Simulation summary

compound, space group, system, method, magnetic moment per atom [μB/atom]
monoclinic CdFeSSe, "Cm, no. 8", -, r²SCAN, 0.00
rhombohedral TiCo₃O₆, "R3, no. 146", -, GGA-PBE, 0.30
monoclinic nickel phosphorus trisulfide (NiPS₃), "C2/m, no. 12", -0.5% uniaxial strain along [100], LDA, 0.00
monoclinic Co₂PtAl₄, "Cm, no. 8", on the lattice of Co2NiAl4, WC, 0.05